First-principles data

PBE+D3 run on CuMgPCl [Pmm2] finished: density of states N(E) averaged over approximately E_F ± 0.2 eV = 0.257 states/eV per atom, Fermi-surface average of v_F = 4.647 10⁵ m/s
r2SCAN run on Ge2Sb2S5, 2D form finished: E_vac − E_VBM = 5.65 eV
r2SCAN run on AlInZn3O6 [R3m], (0001) plane strained biaxially by +1% finished: computed E_gap = 1.73 eV
PBEsol run on Nb2HfN3 [P2/m], under 10 GPa finished: density of states N(E) averaged over approximately E_F ± 0.4 eV = 0.390 states/eV per atom